Computed values

1. amorphous In-Zn oxide (In:Zn = 5:1), In atom (bonded to 5 O; 3.15 Å from the defect) at interstitial H (charge +1; as a hydroxyl; nearest metals In at 2.6 Å, In at 2.8 Å, In at 2.9 Å, In at 2.9 Å and In at 3.1 Å): HSE06 on r²SCAN geometries (remark: such values missed their lab check, which had only other elements; a learned potential made the glass) ¹¹⁵In quadrupolar coupling constant C_Q -201 MHz
2. amorphous In-Ga mixed oxide with a molar In-to-Ga ratio of 2:1, In atom (bonded to 5 O; 3.11 Å from the defect) at interstitial H (charge +1; as a hydroxyl; nearest metals In at 2.5 Å, In at 2.6 Å, In at 2.8 Å, Ga at 2.8 Å and In at 3.1 Å): LAK on r²SCAN geometries (remark: such values missed their lab check, which had only other elements; a learned potential made the glass) ¹¹⁵In quadrupolar coupling constant C_Q -321 MHz
3. amorphous In-Zn mixed oxide with a molar In-to-Zn ratio of 2:1, In atom (bonded to 6 O; 3.50 Å from the defect) at an O vacancy holding one H (charge -1; as H on metal; the missing O was bonded to 3 In; nearest metals In at 1.7 Å, In at 2.3 Å, In at 2.5 Å, In at 3.0 Å and In at 3.0 Å): r²SCAN (remark: such values missed their lab check, which had only other elements; a learned potential made the glass; the structure isn't a minimum in HSE06; it may ionize in a larger cell; metals trap two of the electrons, and in HSE06 such forms are almost never as stable as charge +1; the sign means little, as η is near 1) ¹¹⁵In quadrupolar coupling constant C_Q -240 MHz, quadrupole asymmetry parameter η 0.93